First-principles data

Cd6STe5 (C222), neutral Te vacancy (site 1 of 3), 24-atom cell by DFT-PBEsol => theoretical largest gap near E_F 0.981 eV, theoretical HOMO-LUMO energy gap ΔE_HL 0.981 eV
intermetallic IrCo7Ni2(100) surface (C2/m), slab thickness = 12.5 Å by HISS => magnetization M 1.7 Bohr magnetons per atom